Calculated properties

We ran PBE0-D3(BJ)//ωB97X-D3(BJ) on the gas-phase dissociation TaHF3 → TaHF2 + F (remark: not checked against measurements; a ground state's spin is unsure) and found that its BDE(0 K) is 5.88 eV.
We ran vdW-DF2 on SiH4 adsorbed on Cu(100), with half a layer of Cl in fourfold hollows (c(2×2)) (coverage 0.99 per nm², intact) (remark: not checked against measurements) and found that its adsorption energy (negative if bound) is -0.18 eV.
We ran r²SCAN+rVV10//rev-vdW-DF2 on the loss of one H atom from adsorbed CHOH to the Ni(111) surface, leaving COH* and H* (remark: the same calculation in rev-vdW-DF2 missed its lab check) and found that its activation barrier relative to the adsorbed reactant is 0.12 eV.
When the reaction MoO2Cl2 → MoO2Cl* + Cl* at a full inhibitor layer of bis(dimethylamino)dimethylsilane (bound by SiMe2(NMe2)2 → SiC6H17N2* + ½ H2; 1.9 per nm²), less one molecule per cell, on bare Ru(0001) (1.57 nm² cell, gas at 10 Pa) is calculated with transition-state theory on optB88-vdW//r²SCAN+rVV10 (remark: not checked against measurements; an upper limit; with estimated vibrations), the base-10 logarithm of the per-site net rate in s⁻¹ at 250 °C, assuming no competing reactions is 4.2, the base-10 logarithm of the per-site net rate in s⁻¹ at 400 °C, assuming no competing reactions is 4.2 and the base-10 logarithm of the per-site net rate in s⁻¹ at 550 °C, assuming no competing reactions is 4.1.
We ran rev-vdW-DF2 on the elementary step SiH3I* + * → SiH3* + I* on tetragonal WSi2(112) with Si termination (remark: not checked against measurements) and found that its reaction energy at infinite separation of the adsorbed species is -1.31 eV.
We ran LAK on r²SCAN geometries on a Zn atom (bonded to 4 O at 1.95 to 2.02 Å) in InGaZnO4 in a low-density amorphous state at 4.75 g/cm³ (defect-free, quenched sample 6) (remark: such values missed their lab check; a learned potential made the glass) and found that its ⁶⁷Zn NMR quadrupolar coupling parameter C_Q is -11.6 MHz.
We ran ωB97M-V//ωB97X-D3(BJ) on the reactant-side complex in the gas-phase protolytic ligand exchange TiBr4 + (CH3)2NNH2 → Ti(CH3N(CH3)NH)Br3 + HBr (singlet) (remark: not checked against measurements) and found that its ΔH_298 with respect to the isolated reactants is -64.4 kJ/mol.
We ran transition-state theory on r²SCAN+rVV10 on HfCl4 adsorbed on a full inhibitor layer of acetic acid (bound by AcOH + OH* → C2H3O2* + H2O; 3.8 per nm²) on disordered RuO2 layer on Ru(0001), with 3.8 OH per nm² (a model of ruthenium's native oxide) (1.57 nm² cell, gas at 10 Pa) (remark: not checked against measurements; one patch of a glass that a learned potential made; with estimated vibrations) and found that its log10 of the equilibrium fractional coverage of the molecular (non-dissociated) precursor state at 250 °C, ignoring its reactions is 0.0.
When the aqueous cleavage of the Ge-O bond of GeH2(GeH3)-OH (a cluster model of germanium) by F⁻ (3 further explicit waters, etchant at 1 mol/L, an alternative to the lowest path found, associative path) is calculated with PBE0-D3(BJ)/SMD//B3LYP-D4 (remark: this method missed its lab check; rough, as a constrained structure stands in for a saddle), the Gibbs free energy of activation ΔG‡ at 25 °C for the greatest climb from the reactants or any previously reached minimum is 84.8 kJ/mol.
When a W atom occupying an Al lattice site in monoclinic ordered Sc0.125Al0.875N [Cm] (an ordered alloy, on the 2a site with 4 N neighbours at a mean 1.91 Å) is calculated with HSE06, the highest stable defect charge state is 3 e and the q_min (lowest stable charge state) is -2 e.
We ran r2SCAN on an O atom (bonded to 3 In and 1 Ga; 2.75 Å from the defect) at an O vacancy (charge 0; the missing O was bonded to 2 In and 1 Ga; nearest metals Ga at 1.6 Å, In at 2.2 Å, In at 2.6 Å, Ga at 3.0 Å and In at 3.6 Å) in amorphous InGaO_x (In/Ga = 3/1) (remark: such values missed their lab check; a learned potential made the glass; the sign means little, as η is near 1) and found that its C_Q(¹⁷O) is 2.49 MHz and its electric field gradient asymmetry parameter is 0.98.
We ran r2SCAN on an O atom (neighbours Ga at 1.85 Å (which has 4 O), Zn at 1.95 Å (4 O), Zn at 1.97 Å (4 O); 4.94 Å from the defect) at an O vacancy holding one H (charge 0; as H on metal; the missing O was bonded to 4 Zn; nearest metals Zn at 1.7 Å, Zn at 2.0 Å, Zn at 2.3 Å, Zn at 2.7 Å and Zn at 3.2 Å) in amorphous GaZnO_x (Ga/Zn = 1/2) (remark: a learned potential made the glass; it may ionize in a larger cell; this form is never the stable one in HSE06) and found that its s-like net spin within the atom's PAW radius is 0.008 electrons and its p spin population ρp inside the atom's PAW sphere is 0.047 electrons.
When a Pd atom occupying an Al lattice site in corundum (Al2O3) (net spin 1 μB at charge 0 and 2 μB at charge -1) is calculated with r2SCAN (remark: this method missed its lab check), the (0/-) acceptor level above the valence band is 2.98 eV and the (0/-) acceptor level below the conduction band is 4.17 eV.
We ran RPBE ΔSCF on r²SCAN+rVV10 geometries on a C atom (bonded to H and 2 C, and to Ni of the surface; one of 2 alike) of intact adsorbed pyridine on bare NiSi (010) substrate (Pnma axes, b < a, c) (coverage 0.89 per nm²) (remark: its lab check passed, but had no case like this; the thin slab distorts; the surface is metastable, as it has a lower form) and found that its Fermi-referenced C 1s XPS binding energy calibrated to a single measured peak is 284.52 eV.
When an O atom (neighbours Ga at 1.85 Å (which has 4 O), Zn at 1.96 Å (4 O), Zn at 2.06 Å (4 O), In at 2.27 Å (6 O); 2.86 Å from the defect) at an O vacancy (charge +2; the missing O was bonded to 1 In, 1 Ga and 2 Zn; nearest metals Zn at 2.4 Å, In at 2.4 Å, Zn at 2.6 Å, Ga at 2.8 Å and Ga at 3.6 Å) in amorphous indium gallium zinc oxide with an atomic ratio of In:Ga:Zn = 1:1:2 is calculated with r2SCAN (remark: such values missed their lab check; a learned potential made the glass; includes a lasting rearrangement of the glass), the C_Q(¹⁷O) is -2.27 MHz and the electric field gradient asymmetry parameter is 0.69.
When the reaction CO2* → CO* + O* on Mo(110) precovered with 10.7 O per nm² (1.12 nm² cell) is calculated with harmonic transition-state theory on r²SCAN+rVV10//rev-vdW-DF2 (remark: the same calculation in rev-vdW-DF2 missed its lab check on clean surfaces' barriers; the layer has a lower arrangement that the search missed; any barrier to entering the layer is left out), the log10 γ (reaction probability per gas-phase collision with the surface, no blocking by the layer, 300 °C) is -0.3.